DFT results

DD-PBE0 on HSE06 geometries run on 4H-silicon carbide, (B_C–Be_Si) defect complex, 4H polytype, charge 0, spin 1/2, on the hexagonal site of Si and the quasi-cubic site of C, about Cs symmetry, nucleus: C with 4 Si at 1.89 to 1.90 Å, 2.95 Å from the atom with the most spin, mean of 2 alike (remark: this charge is never the stable one; probably depends on the cell's size) finished: A_iso(¹³C) = 3.29 MHz, dipolar part of the ¹³C hyperfine interaction, (A∥ − A_iso)/2 = 3.47 MHz, spin density integrated over the atom's Voronoi cell = 0.030 electrons
PBEsol on HSE06 geometries run on C in Fd-3m, In on C's site, charge +1, spin 1, about C3v symmetry, nucleus: C with 3 C at 1.48 to 1.50 Å and 1 In at 1.93 Å, with the most spin, mean of 3 alike finished: A_iso(¹³C) = 10.5 MHz, dipolar part of the ¹³C hyperfine interaction, (A∥ − A_iso)/2 = 16.0 MHz, spin density integrated over the atom's Voronoi cell = 0.268 electrons